Simulation summary

Ag$_6$SnSb (P$\bar{6}$m2) was studied in r²SCAN-L (remark: doubtful), where its enthalpy of mixing ΔH$_{mix}$ from the P63/mmc end members Ag$_3$Sn and Ag$_3$Sb equals 0.475 meV per atom.